1. rhombohedral LaRbSe2(11-20) slab [#166], slab thickness = 17.6 Å: WC ionization energy 4.3 eV
2. CoFe [Pm-3m], (110) surface, 5.9 Å film: TM density of states within about 0.2 eV of the Fermi level 0.654 states/eV per atom, spin polarisation near the Fermi level -60.49 %, largest spin moment on one atom 2.874 μB